Calculated properties

| formula | symmetry | theory | remark | mixing enthalpy with respect to I4mm HfTiV2Ge2 and I4mm HfCoV2Ge2 [meV atom⁻¹] |
|---|---|---|---|---|
| Hf2TiCoV4Ge4 | Amm2 | DFT-LDA | doubtful: it includes the strain energy of another functional's geometry | 21.48 |